Calculated properties

Sr adatom on a free-standing 1T-TiS<sub>2</sub> monolayer containing a single top-layer S vacancy by RPBE on r2SCAN+rVV10 geometries (remark: not checked against measurements) => ΔE‡ for downward passage through the sheet, relative to the landing site on the upper face 3.00 eV, energy barrier for penetration through the sheet from below, measured from the landing site 3.17 eV
free-standing monolayer h-BN with a four-atom hole (one N and its three neighbours) whose 6 rim atoms each carry one H, plus one adsorbed Ir atom by rev-vdW-DF2 on r2SCAN+rVV10 geometries (remark: not checked against measurements) => cross-layer diffusion barrier starting at the landing site 0.34 eV
one O atom on defective freestanding ML 1H-WSe<sub>2</sub> (single Se vacancy in the top plane) by r2SCAN+rVV10 (remark: r2SCAN+rVV10 missed the one such barrier measured; a lower site may be missing; the highest hop lies on one face, not in the crossing) => ΔE‡ for passage from above, landing-site reference 6.52 eV, penetration barrier from the landing site, approaching from below 1.45 eV
one Ca atom on a free-standing trigonal-prismatic (1H) WSe<sub>2</sub> monolayer missing one Se atom from its upper face by r2SCAN+rVV10 (remark: not checked against measurements) => ΔE‡ for downward passage through the sheet, relative to the landing site on the upper face 6.19 eV, energy barrier for penetration through the sheet from below, measured from the landing site 4.44 eV
one N atom on free-standing graphene with a divacancy whose 4 rim atoms are replaced by O by HSE06-D3(BJ) on r2SCAN+rVV10 geometries (remark: r2SCAN+rVV10 missed the one such barrier measured; bonds of the sheet break open; partly strain, at r2SCAN+rVV10's lattice constant) => barrier height for translocation through the sheet starting from where it lands 2.12 eV, transition-state energy E<sub>TS</sub> for penetration (isolated-atom reference) 0.10 eV, permeation transition-state energy relative to ½ N<sub>2</sub> 4.97 eV, energy relative to an adatom on the pristine sheet, at the transition state for passing through 0.51 eV
one Cd atom on free-standing graphene with a divacancy whose 4 rim atoms are alternately substituted by N and O by RPBE on r2SCAN+rVV10 geometries (remark: not checked against measurements) => cross-layer diffusion barrier starting at the landing site 1.53 eV
single Ca atom on unsupported 1H-phase MoSe<sub>2</sub> monolayer with a Mo vacancy and three of the Se atoms bonded to it also missing, cut from the upper face by RPBE on r2SCAN+rVV10 geometries (remark: not checked against measurements; the saddle is unconfirmed; leaving the opening costs more) => ΔE‡ for downward passage through the sheet, relative to the landing site on the upper face 0.98 eV, energy barrier for penetration through the sheet from below, measured from the landing site 0.58 eV
Ga adatom on free-standing 1L 1H-MoTe<sub>2</sub> with one V_Mo point defect by HSE06+rVV10 on r2SCAN+rVV10 geometries (remark: not checked against measurements; a trap on the path costs more to leave; the highest hop lies on one face, not in the crossing; assumes that the spin changes freely; leaving the opening costs more) => cross-layer diffusion barrier starting at the landing site 0.30 eV
one Zr atom on a free-standing trigonal-prismatic (1H) MoSe<sub>2</sub> monolayer missing one Se atom from its upper face by rev-vdW-DF2 on r2SCAN+rVV10 geometries (remark: not checked against measurements; from below, a trap on the path costs more to leave; the highest hop lies on one face, not in the crossing; assumes that the spin changes freely) => ΔE‡ for downward passage through the sheet, relative to the landing site on the upper face 4.62 eV, energy barrier for penetration through the sheet from below, measured from the landing site 0.65 eV
one Au atom on a free-standing 1H-MoSe<sub>2</sub> monolayer with an Se tetravacancy, two adjacent sites vacant in both the top and bottom faces by r2SCAN+rVV10 (remark: not checked against measurements; leaving the opening costs more) => cross-layer diffusion barrier starting at the landing site 0.92 eV
isolated Ca atom on defective free-standing ML InSe (one V_Se, upper face) by rev-vdW-DF2 on r2SCAN+rVV10 geometries (remark: not checked against measurements; from below, a trap on the path costs more to leave; leaving the opening costs more) => ΔE‡ for downward passage through the sheet, relative to the landing site on the upper face 1.11 eV, energy barrier for penetration through the sheet from below, measured from the landing site 1.63 eV
isolated Cs atom on free-standing monolayer 1H-MoS<sub>2</sub> with one ring bounded by three vacant S columns by RPBE on r2SCAN+rVV10 geometries (remark: not checked against measurements) => cross-layer diffusion barrier starting at the landing site 6.92 eV
one H atom on free-standing graphene with a divacancy rebuilt as three pentagons and three heptagons by HSE06-D3(BJ) on r2SCAN+rVV10 geometries (remark: r2SCAN+rVV10 missed the one such barrier measured; bonds of the sheet break open; partly strain, at r2SCAN+rVV10's lattice constant) => barrier height for translocation through the sheet starting from where it lands 2.87 eV, transition-state energy E<sub>TS</sub> for penetration (isolated-atom reference) 0.10 eV, permeation transition-state energy relative to ½ H<sub>2</sub> 2.36 eV, energy relative to an adatom on the pristine sheet, at the transition state for passing through 0.87 eV
Cs adatom on a free-standing 1T-HfS<sub>2</sub> monolayer containing a single top-layer S vacancy by rev-vdW-DF2 on r2SCAN+rVV10 geometries (remark: not checked against measurements; may not be converged) => ΔE‡ for downward passage through the sheet, relative to the landing site on the upper face 5.74 eV, energy barrier for penetration through the sheet from below, measured from the landing site 5.69 eV
single Y atom on free-standing monolayer 1H-MoSe<sub>2</sub> with a V_MoSe6 vacancy complex (one Mo and its six Se neighbours missing) by r2SCAN+rVV10 (remark: not checked against measurements; the empty opening is metastable; leaving the opening costs more) => cross-layer diffusion barrier starting at the landing site 0.02 eV, out-of-plane migration barrier through the layer, starting at the deepest site 0.16 eV
one In atom on free-standing pristine monolayer InSe by r2SCAN+rVV10 (remark: not checked against measurements; may not be converged) => cross-layer diffusion barrier starting at the landing site 1.59 eV